Simulation summary

Calculations on gaseous Nd(C2H12B2N)3(thf) (C2H12B2N has SMILES [BH3-][N+]([BH3-])(C)C) (from the crystal with space group Pca21, 8 formula units per primitive cell, an ordered model of a disordered crystal) with rev-vdW-DF2 yield a dipole moment of 4.37 D, a mean Nd-O bond length of 2.541 Å and a mean Nd-B bond length of 2.860 Å.

Calculations on gaseous Ga(C2H5)2(PH2) with ωB97X-D3(BJ) yield a dipole moment of 1.69 D.

With ωB97X-D3(BJ), we obtain for gaseous TiH3F a dipole moment of 0.71 D.

With ωB97X-D3(BJ), we obtain for gaseous RhO(C2H4)2(acac) (acac: acetylacetonate) a dipole moment of 2.80 D.